First-principles data

NaCa3RhO6 (space group No. 167) was studied in r2SCAN, where its 4d orbital population per Rh atom (occupied states) equals 6.7, its normalized first moment of the occupied Rh 4d projected density of states about the VBM equals -4.37 eV, its 2p orbital population per O atom (occupied states) equals 5.1 and its normalized first moment of the occupied O 2p projected density of states about the VBM equals -2.58 eV.
Within r2SCAN, LaIr2Ge2 (space group No. 139) is found to have a 5d orbital population per La atom (occupied states) of 2.2, an occupied La 5d band center relative to the Fermi level of -3.08 eV, a 4f orbital population per La atom (occupied states) of 0.2, an occupied La 4f band center relative to the Fermi level of -2.20 eV, a 5d orbital population per Ir atom (occupied states) of 8.0 and an occupied Ir 5d band center relative to the Fermi level of -3.40 eV.
Cr2Ni5Ru (space group No. 71) was studied in r2SCAN, where its 3d orbital population per Cr atom (occupied states) equals 5.1, its occupied Cr 3d band center relative to the Fermi level equals -2.24 eV, its 3d orbital population per Ni atom (occupied states) equals 8.8, its occupied Ni 3d band center relative to the Fermi level equals -2.30 eV, its 4d orbital population per Ru atom (occupied states) equals 7.3 and its occupied Ru 4d band center relative to the Fermi level equals -3.34 eV.
Within r2SCAN, U2Nb3Ge4 (space group No. 62) is found to have a 4s orbital population per Ge atom (occupied states) of 1.2, an occupied Ge 4s band center relative to the Fermi level of -8.95 eV, a 4p orbital population per Ge atom (occupied states) of 2.7 and an occupied Ge 4p band center relative to the Fermi level of -3.01 eV.
Within r²SCAN+rVV10, Cs2ThCl6 (space group P-3m1) is found to have a 5p orbital population per Cs atom (occupied states) of 6.0, a normalized first moment of the occupied Cs 5p projected density of states about the VBM of -5.71 eV, a 6d orbital population per Th atom (occupied states) of 2.1, a 5f orbital population per Th atom (occupied states) of 0.6, a normalized first moment of the occupied Th 5f projected density of states about the VBM of -0.68 eV and a 3p orbital population per Cl atom (occupied states) of 5.5.
HfNbCoSi2 (space group No. 12) was studied in r2SCAN, where its 5d orbital population per Hf atom (occupied states) equals 3.2, its occupied Hf 5d band center relative to the Fermi level equals -3.07 eV, its 4d orbital population per Nb atom (occupied states) equals 4.4, its occupied Nb 4d band center relative to the Fermi level equals -2.37 eV, its 3d orbital population per Co atom (occupied states) equals 8.0 and its occupied Co 3d band center relative to the Fermi level equals -2.36 eV.
Gd2Hf2O7 (space group No. 12) was studied in r2SCAN, where its 5d orbital population per Gd atom (occupied states) equals 1.2, its normalized first moment of the occupied Gd 5d projected density of states about the VBM equals -2.19 eV, its 4f orbital population per Gd atom (occupied states) equals 7.1, its normalized first moment of the occupied Gd 4f projected density of states about the VBM equals -1.84 eV, its 5d orbital population per Hf atom (occupied states) equals 1.8 and its normalized first moment of the occupied Hf 5d projected density of states about the VBM equals -2.39 eV.
Within r2SCAN, Ir2ZnIn (space group Fm-3m) is found to have a 5p orbital population per In atom (occupied states) of 2.4 and an occupied In 5p band center relative to the Fermi level of -4.35 eV.
La2Au4Ga3Ge (space group P-4m2) was studied in r2SCAN, where its 4p orbital population per Ge atom (occupied states) equals 2.8 and its occupied Ge 4p band center relative to the Fermi level equals -3.56 eV.
Ni2Co3Te3O16 (space group No. 8) was studied in r²SCAN+U, where its 3d orbital population per Ni atom (occupied states) equals 8.2, its normalized first moment of the occupied Ni 3d projected density of states about the VBM equals -2.91 eV, its 3d orbital population per Co atom (occupied states) equals 7.0, its normalized first moment of the occupied Co 3d projected density of states about the VBM equals -3.43 eV, its 5s orbital population per Te atom (occupied states) equals 0.8 and its normalized first moment of the occupied Te 5s projected density of states about the VBM equals -10.55 eV.
LaSbSe (space group P4/nmm) was studied in r²SCAN+rVV10, where its 5d orbital population per La atom (occupied states) equals 1.9, its 4f orbital population per La atom (occupied states) equals 0.2, its occupied La 4f band center relative to the Fermi level equals -1.74 eV, its 5s orbital population per Sb atom (occupied states) equals 1.6, its occupied Sb 5s band center relative to the Fermi level equals -9.04 eV and its 5p orbital population per Sb atom (occupied states) equals 3.3.
Within r²SCAN+rVV10, C2H2O4·2H2O (space group P21/c) is found to have a 2p orbital population per C atom (occupied states) of 1.9, a normalized first moment of the occupied C 2p projected density of states about the VBM of -6.29 eV, a 1s orbital population per H atom (occupied states) of 0.4, a normalized first moment of the occupied H 1s projected density of states about the VBM of -7.06 eV, a 2p orbital population per O atom (occupied states) of 4.8 and a normalized first moment of the occupied O 2p projected density of states about the VBM of -3.46 eV.
YScIr2 (space group No. 65) was studied in r2SCAN, where its 4d orbital population per Y atom (occupied states) equals 2.3, its occupied Y 4d band center relative to the Fermi level equals -3.18 eV, its 3d orbital population per Sc atom (occupied states) equals 1.8, its occupied Sc 3d band center relative to the Fermi level equals -2.74 eV, its 5d orbital population per Ir atom (occupied states) equals 8.1 and its occupied Ir 5d band center relative to the Fermi level equals -2.82 eV.
Ba3BiTe2O9 (space group P-3m1) was studied in r2SCAN, where its 5p orbital population per Ba atom (occupied states) equals 5.9, its occupied Ba 5p band center relative to the Fermi level equals -13.74 eV, its 6s orbital population per Bi atom (occupied states) equals 1.7, its occupied Bi 6s band center relative to the Fermi level equals -9.64 eV, its 6p orbital population per Bi atom (occupied states) equals 1.3 and its occupied Bi 6p band center relative to the Fermi level equals -5.92 eV.
CoCr(BO3)2 (space group R-3) was studied in r²SCAN+U, where its 3d orbital population per Co atom (occupied states) equals 7.1, its normalized first moment of the occupied Co 3d projected density of states about the VBM equals -2.88 eV, its 3d orbital population per Cr atom (occupied states) equals 4.0, its normalized first moment of the occupied Cr 3d projected density of states about the VBM equals -2.25 eV, its 2p orbital population per B atom (occupied states) equals 1.0 and its normalized first moment of the occupied B 2p projected density of states about the VBM equals -5.63 eV.
Within r²SCAN+rVV10, FrEuCl3 (space group No. 127) is found to have a 5d orbital population per Eu atom (occupied states) of 0.9, a normalized first moment of the occupied Eu 5d projected density of states about the VBM of -5.74 eV, a 4f orbital population per Eu atom (occupied states) of 7.0, a normalized first moment of the occupied Eu 4f projected density of states about the VBM of -0.13 eV, a 3p orbital population per Cl atom (occupied states) of 5.5 and a normalized first moment of the occupied Cl 3p projected density of states about the VBM of -5.37 eV.